Calculated properties

At the r2SCAN level, hexagonal La₃NiIr₂Zn₃ [No. 189] shows a shear modulus of 12.2 GPa, a Young's modulus of 35.0 GPa, a Poisson ratio of 0.43, a density of 9.51 g/cm³, a hydrostatic bulk modulus of 80.3 GPa and a universal anisotropy index of 36.

At the r2SCAN level, monoclinic Ni₄Cu₂Si₇ [No. 12] shows a mean Bader charge (Ni) of -0.95 e, a mean Bader charge (Cu) of 0.07 e and a mean Bader charge (Si) of 0.52 e.

According to r2SCAN+rVV10, monoclinic CsRbCuAs [No. 11] has an electron mass (along b) of 0.29 m_e, an electron mass (at 9° from a) of 0.45 m_e and an electron mass (at 9° from the normal to the ab plane) of 0.57 m_e.

According to r2SCAN+rVV10 shifted to the HSE06 gap, Cu3InTiTe4 [P21/m] has a refractive index at 589 nm (along b) of 4.30, a refractive index at 589 nm (at 27° from c) of 4.69 and a refractive index at 589 nm (at 11° from a) of 5.31.

At the r2SCAN level, MoFeNi [C2/m] shows a volume of 12.5 Å³ per atom.

At the r2SCAN level, cubic HfZrMnCu [No. 216] (remark: metallic, and in good metals electrons carry most of the heat) shows a bulk over shear modulus of 2.78, a longitudinal sound speed of 4.77 km/s, a transverse sound speed of 2.35 km/s, a mean sound speed of 2.64 km/s, a Debye temperature of 310 K and a minimum lattice thermal conductivity of 0.82 W/(m K).

According to r2SCAN+rVV10, RaBrF [P4/nmm] has a field gradient Vzz (Ra) of 7.33 ×10²¹ V/m², a field gradient's asymmetry (Ra) of 0.00, a field gradient Vzz (Br) of -1.42 ×10²¹ V/m², a field gradient's asymmetry (Br) of 0.00, a quadrupole coupling size (Br) of 10.6 MHz and a highest NQR line (Br) of 5.31 MHz.

According to r2SCAN+rVV10, orthorhombic Cs₂KScSb₂ [No. 72] has a mean Bader basin volume (Cs) of 44.7 Å³, a mean Bader basin volume (K) of 22.9 Å³, a mean Bader basin volume (Sc) of 14.4 Å³ and a mean Bader basin volume (Sb) of 61.9 Å³.

According to r2SCAN+U, cubic Cu₃ZnCo₄O₁₂ [No. 204] has an electrons per atom (filled shells, O 2p) of 5.0 and a band centre from the Fermi level (filled shells, O 2p) of -3.61 eV.

According to r2SCAN, orthorhombic CaTiO3 [Pnma] has a mean electron mass of 0.92 electron masses.

According to r2SCAN, monoclinic Sc₄GeTe₂S [No. 10] has an elastic constant (C11) of 141 GPa, an elastic constant (C12) of 38.6 GPa, an elastic constant (C13) of 49.7 GPa, an elastic constant (C22) of 142 GPa, an elastic constant (C23) of 51.1 GPa and an elastic constant (C33) of 135 GPa.

According to r2SCAN, monoclinic CaMg₃Pt [No. 11] has a width of hyperbolic range of 0.00 eV and a mean interband ε2 from 800 to 2500 nm of 44.